MgGeP2O8 (C2/m), +2% uniaxial strain along [001]; HSE06+BSE; binding energy of the lowest direct exciton 0.851 eV; refractive index at 589 nm with excitons 1.778
Ti2VAl2 (Amm2); DFT-PBEsol; electron-phonon coupling constant λ 0.436; electrons' mean free path at 300 K 3.282 nm
LiTiRuAs (F-43m, cubic); DFT-r2SCAN; calculated smallest direct gap 1.650 eV
C2MgN2S2 (P21/c, monoclinic), cell parameters taken from C2HgN2S2; HSE12s; calculated smallest direct gap 4.346 eV